Task: estimate the r2SCAN result for La₂Pd₃ZnSb₄ (space group P-4m2).
Answer: electrons per atom (filled shells, La 5d) 2.1, band centre from the Fermi level (filled shells, La 5d) -2.72 eV, electrons per atom (filled shells, La 4f) 0.2, band centre from the Fermi level (filled shells, La 4f) -1.71 eV, electrons per atom (filled shells, Pd 4d) 9.4 and band centre from the Fermi level (filled shells, Pd 4d) -3.59 eV

Q: What does r2SCAN+rVV10 give for Na₂CaRuCl₈ (space group P2/m)?
A: The electrons per atom (filled shells, Ru 4d) is 6.3, the band centre from the valence band top (filled shells, Ru 4d) is -3.16 eV, the electrons per atom (filled shells, Cl 3p) is 5.5 and the band centre from the valence band top (filled shells, Cl 3p) is -2.11 eV.